With PBEsol, we obtain for neutral selenium on the indium site in GaInAg₂Se₄ (space group C2) (+2.4% biaxial strain in the (110) plane, 32-atom supercell) a M_tot per cell of 0.999 μB and a maximum site-projected spin moment of 0.171 μB. Calculations on Zr₂La₄SiO₁₂ (space group R-3) with MACE-MPA-0 (machine-learned potential) yield a formation energy of -3.44 eV per atom.